Calculated properties

Sc8Al2Sn (space group C2/m, monoclinic), 119Sn Mössbauer parameters by r2SCAN → isomer shift (IS) at the Sn site relative to CaSnO3 or SnO2 1.71 mm/s, QS(Sn) 0.34 mm/s, EFG Vzz (Sn) -4.05 ×10²¹ V/m², EFG asymmetry (Sn) 0.12
Mg2ZrRh4Sn (space group P4/mmm, tetragonal), 119Sn Mössbauer parameters by r2SCAN → isomer shift (IS) at the Sn site relative to CaSnO3 or SnO2 1.24 mm/s, QS(Sn) 0.00 mm/s
CsBiSn2Br8 (space group P-1), 119Sn Mössbauer spectrum by r2SCAN+rVV10 → isomer shift (IS) at the Sn site relative to CaSnO3 or SnO2 3.81 mm/s, QS(Sn) 1.04 mm/s, EFG Vzz (Sn) -12.2 ×10²¹ V/m², EFG asymmetry (Sn) 0.36
tin tetrafluoride (space group Ccce, orthorhombic), 119Sn Mössbauer parameters by r2SCAN+rVV10 → isomer shift (IS) at the Sn site relative to CaSnO3 or SnO2 -0.38 mm/s, QS(Sn) -0.62 mm/s, EFG Vzz (Sn) 7.34 ×10²¹ V/m², EFG asymmetry (Sn) 0.39
Y2Rh2Sn (space group C2/c, monoclinic), 119Sn Mössbauer parameters by r2SCAN → isomer shift (IS) at the Sn site relative to CaSnO3 or SnO2 1.62 mm/s, QS(Sn) 0.64 mm/s, EFG Vzz (Sn) -7.51 ×10²¹ V/m², EFG asymmetry (Sn) 0.38
ZnSnP2O7 (space group P-1, triclinic), 119Sn Mössbauer parameters by r2SCAN → isomer shift (IS) at the Sn site relative to CaSnO3 or SnO2 3.77 mm/s, QS(Sn) 1.55 mm/s, EFG Vzz (Sn) -17.7 ×10²¹ V/m², EFG asymmetry (Sn) 0.60
AlSnS2 (space group P3m1, trigonal), 119Sn Mössbauer parameters by r2SCAN+rVV10 → isomer shift (IS) at the Sn site relative to CaSnO3 or SnO2 3.10 mm/s, QS(Sn) -0.02 mm/s
Mg3Ru2IrSn3 (space group P-62m, hexagonal), 119Sn Mössbauer parameters by r2SCAN → isomer shift (IS) at the Sn site relative to CaSnO3 or SnO2 1.62 mm/s, QS(Sn) -0.91 mm/s, EFG Vzz (Sn) 11.0 ×10²¹ V/m², EFG asymmetry (Sn) 0.13
Cs3Bi3SnS8 (space group R-3m, rhombohedral), 119Sn Mössbauer parameters by r2SCAN+rVV10 → isomer shift (IS) at the Sn site relative to CaSnO3 or SnO2 1.08 mm/s, QS(Sn) -0.12 mm/s, EFG Vzz (Sn) 1.46 ×10²¹ V/m², EFG asymmetry (Sn) 0.00
La2AlSn (space group P21/m), 119Sn Mössbauer spectrum by r2SCAN → isomer shift (IS) at the Sn site relative to CaSnO3 or SnO2 1.83 mm/s, QS(Sn) 0.60 mm/s, EFG Vzz (Sn) -6.38 ×10²¹ V/m², EFG asymmetry (Sn) 0.96
TbAuSn (space group P63mc, hexagonal), 119Sn Mössbauer parameters by r2SCAN → isomer shift (IS) at the Sn site relative to CaSnO3 or SnO2 1.70 mm/s, QS(Sn) -0.72 mm/s, EFG Vzz (Sn) 8.69 ×10²¹ V/m², EFG asymmetry (Sn) 0.00
EuSnTeO6 (space group P312, trigonal), 119Sn Mössbauer parameters by r2SCAN → isomer shift (IS) at the Sn site relative to CaSnO3 or SnO2 0.25 mm/s, QS(Sn) -0.49 mm/s, EFG Vzz (Sn) 5.89 ×10²¹ V/m², EFG asymmetry (Sn) 0.00
La5Sn3Se (space group P63/mcm, hexagonal), 119Sn Mössbauer parameters by r2SCAN → isomer shift (IS) at the Sn site relative to CaSnO3 or SnO2 1.90 mm/s, QS(Sn) -0.85 mm/s, EFG Vzz (Sn) 10.3 ×10²¹ V/m², EFG asymmetry (Sn) 0.05
K6SnF12 (space group R-3, rhombohedral), 119Sn Mössbauer parameters by r2SCAN → isomer shift (IS) at the Sn site relative to CaSnO3 or SnO2 -0.26 mm/s, QS(Sn) -0.27 mm/s, EFG Vzz (Sn) 3.29 ×10²¹ V/m², EFG asymmetry (Sn) 0.00
Na15Sn4 (space group I-43d, cubic), 119Sn Mössbauer parameters by r2SCAN → isomer shift (IS) at the Sn site relative to CaSnO3 or SnO2 2.03 mm/s, QS(Sn) -0.07 mm/s
Sr4SnO6 (space group R-3c, rhombohedral), 119Sn Mössbauer parameters by r2SCAN → isomer shift (IS) at the Sn site relative to CaSnO3 or SnO2 0.35 mm/s, QS(Sn) 0.09 mm/s, EFG Vzz (Sn) -1.06 ×10²¹ V/m², EFG asymmetry (Sn) 0.00
Cs2CdSnSe4 (space group I-42m, tetragonal), 119Sn Mössbauer parameters by r2SCAN+rVV10 → isomer shift (IS) at the Sn site relative to CaSnO3 or SnO2 1.54 mm/s, QS(Sn) 0.33 mm/s, EFG Vzz (Sn) -3.96 ×10²¹ V/m², EFG asymmetry (Sn) 0.00
Li4SnSiO6 (space group C2, monoclinic), 119Sn Mössbauer parameters by r2SCAN → isomer shift (IS) at the Sn site relative to CaSnO3 or SnO2 0.17 mm/s, QS(Sn) -0.48 mm/s, EFG Vzz (Sn) 5.77 ×10²¹ V/m², EFG asymmetry (Sn) 0.05
Rb3CaSn2Cl9 (space group P-3m1), 119Sn Mössbauer spectrum by r2SCAN+rVV10 → isomer shift (IS) at the Sn site relative to CaSnO3 or SnO2 4.33 mm/s, QS(Sn) 0.01 mm/s, EFG Vzz (Sn) -0.114 ×10²¹ V/m², EFG asymmetry (Sn) 0.00
Cr5SnS8 (space group Cm, monoclinic), 119Sn Mössbauer parameters by r2SCAN → isomer shift (IS) at the Sn site relative to CaSnO3 or SnO2 3.59 mm/s, QS(Sn) 2.03 mm/s, EFG Vzz (Sn) -22.7 ×10²¹ V/m², EFG asymmetry (Sn) 0.71
BaSn2Bi3 (space group Pmmn, orthorhombic), 119Sn Mössbauer parameters by r2SCAN+rVV10 → isomer shift (IS) at the Sn site relative to CaSnO3 or SnO2 2.70 mm/s, QS(Sn) 0.73 mm/s, EFG Vzz (Sn) -8.29 ×10²¹ V/m², EFG asymmetry (Sn) 0.65
Ca8In2Sn (space group C2/m, monoclinic), 119Sn Mössbauer parameters by r2SCAN → isomer shift (IS) at the Sn site relative to CaSnO3 or SnO2 1.89 mm/s
C2H8I3NSn (space group Pna21, orthorhombic), 119Sn Mössbauer parameters by r2SCAN+rVV10 → isomer shift (IS) at the Sn site relative to CaSnO3 or SnO2 3.86 mm/s, QS(Sn) 0.26 mm/s, EFG Vzz (Sn) -3.16 ×10²¹ V/m², EFG asymmetry (Sn) 0.06
Bi4SnS7 (space group P21/m), 119Sn Mössbauer spectrum by r2SCAN+rVV10 → isomer shift (IS) at the Sn site relative to CaSnO3 or SnO2 3.71 mm/s, QS(Sn) 0.68 mm/s, EFG Vzz (Sn) -8.00 ×10²¹ V/m², EFG asymmetry (Sn) 0.35